First-principles data

clean α-Al₂O₃(0001), F atom (bonded to C, and to Al of the surface) of intact adsorbed octafluorocyclobutane, at a coverage of 0.73/nm² | r2SCAN on r2SCAN+rVV10 geometries (remark: less sure, as electrons probably drifted into a level that the hole pulls down) | final-state Bader charge of F, including the core-hole charge: 0.01 e | increase in the adsorbate's Bader electron population with the core hole (an overestimate of the charge transfer): 0.11
cubic Cu in Fm3̄m, F occupying an interstitial site at a (111) extrinsic fault | r2SCAN | Bader charge of F at the lowest-energy site in the fault: -0.80 e | shortest interatomic distance from F at its lowest-energy position in the fault: 2.027 Å | QTAIM charge of F at a site remote from the fault: -0.76 e | nearest-neighbor distance of F far from the fault: 1.916 Å | relaxation volume Ω_rel in the bulk-like region distant from the fault: 16.4 Å3
Ru(0001), with a full layer of H in fcc hollows, F atom (in CHF; bonded to C) of reacted CF (turned into CHF (with H from the slab, on Ru)), coverage 0.99 per nm² | r2SCAN on r2SCAN+rVV10 geometries (remark: other products may be lower) | F Bader charge (ground state): -0.67 e | final-state Bader charge of F, including the core-hole charge: 0.00 e | increase in the adsorbate's Bader electron population with the core hole (an overestimate of the charge transfer): 0.65
InGaZnO4 in P2/m, F on O's site next to N on O's site, Ga and Zn ordered in rows, charge 0, on the O site with 2 Ga at 1.88 to 2.15 Å and 2 Zn at 1.97 Å and the O site with 2 Ga at 1.89 to 1.90 Å and 2 Zn at 1.99 to 2.34 Å, atom: F with 1 Ga at 1.92 Å and 2 Zn at 2.06 to 2.22 Å, part of the defect | r2SCAN | net Bader charge on F in the ground state: -0.81 e